Calculated properties

optB88-vdW//rev-vdW-DF2 run on elementary step CH3OH* → CH3O* + H* on Mo(321) precovered with 2.4 cyclopentadienyl groups per nm², 1.67 nm² cell (remark: the same calculation in rev-vdW-DF2 missed its lab check on clean surfaces' barriers; the layer has a lower arrangement that the search missed) finished: energy barrier for the surface reaction from the adsorbed initial state = 0.27 eV, reverse E_a relative to isolated adsorbed products = 1.98 eV